{"formula": "tetragonal perovskite barium titanate", "case": "neutral hydrogen interstitial defect, 40-atom supercell", "xc": "DFT (PBEsol)", "largest shift of a host atom [Å]": 0.164}
{"formula": "HfGeTe4", "sg": "Cmc21", "case": "neutral Ge interstitial, 36-atom cell", "xc": "PBE+D3(BJ)", "largest shift of a host atom [Å]": 0.241}
{"formula": "orthorhombic InGa3N4", "sg": "No. 38", "case": "neutral hydrogen interstitial defect, in-plane biaxial strain of -0.5%, (010) orientation (pseudocubic {110}), 32-atom simulation cell", "xc": "DFT (PBE)", "largest shift of a host atom [Å]": 0.193}
{"formula": "wurtzite magnesium oxide", "sg": "No. 186", "case": "neutral copper interstitial defect, 48-atom supercell", "xc": "DFT (r2SCAN)", "largest shift of a host atom [Å]": 1.039}
{"formula": "tetragonal Zn4HfSiO8", "sg": "No. 82", "case": "neutral hafnium self-interstitial, 28-atom supercell", "xc": "DFT (PBEsol)", "largest shift of a host atom [Å]": 1.850}
{"formula": "trigonal HfSn2S5Se", "sg": "No. 156", "case": "neutral tin self-interstitial, 36-atom supercell", "xc": "r2SCAN+D3(BJ)", "largest shift of a host atom [Å]": 1.334}
{"formula": "trigonal vanadium diselenide", "sg": "No. 164", "case": "neutral copper interstitial defect, 24-atom supercell", "xc": "PBE+D3(BJ)", "largest shift of a host atom [Å]": 0.121}
{"formula": "hcp Ir", "sg": "P63/mmc", "case": "neutral Ir interstitial, 36-atom cell", "xc": "DFT (r2SCAN)", "largest shift of a host atom [Å]": 1.111}